Simulation summary

We ran r2SCAN on orthorhombic AlCsSSe (Ama2, #40) (+1% uniaxial strain along [001]) and found that its lowest zone-centre optic mode frequency (negative when imaginary) is 28.26 cm^-1, its ε∞ (isotropic average) is 3.164 and its mean long-wavelength refractive index is 1.779.